Computed values

With r2SCAN, we obtain for the (11-20) surface of alpha-GeTe (R3m) (10.4 Å film) a computed direct gap E_g,dir of 0.732 eV.
Calculations on the (010) surface of Pb2SnSe2Te (Imm2) (6.2 Å film) with HSE06@PBE yield a computed direct gap E_g,dir of 1.228 eV.
With PBE, we obtain for a (11-20) slab of In₄NP₃ (R3m) (8.1 Å thick film) a computed direct gap E_g,dir of 0.858 eV.
With HSE06@PBE, we obtain for MgZn₅O₆ (P31m) a computed direct gap E_g,dir of 2.857 eV.